DFT results

We ran r2SCAN on an α-In2Se3-type monolayer of In2SSe2 (S-In-Se-In-Se from the bottom) (relaxed from a polar seed structure with metal-anion tetrahedra below and octahedra above) (remark: not checked against measurements; another form is lower than the polar one) and found that its VBM relative to the vacuum level above is -6.627 eV and its conduction band edge with respect to the vacuum level above the slab is -5.743 eV.